* Ta2HfVC2 (Amm2), under 6 GPa pressure: LAK near-Fermi-level density of states (DOS, window half-width ≈ 0.2 eV) 0.435 states/eV per atom
* KWN2F (P4/mmm): rSCAN near-Fermi-level density of states (DOS, window half-width ≈ 0.2 eV) 0.320 states/eV per atom
* TaTi4C5 (I4/mmm), constrained to the Zr4TaC5 lattice: DFT (PBEsol) near-Fermi-level density of states (DOS, window half-width ≈ 0.2 eV) 0.248 states/eV per atom
* CdLiH2 (P4/mmm): vdW-DF-cx near-Fermi-level density of states (DOS, window half-width ≈ 0.2 eV) 0.178 states/eV per atom, average electron speed at the Fermi level 8.841 10⁵ m/s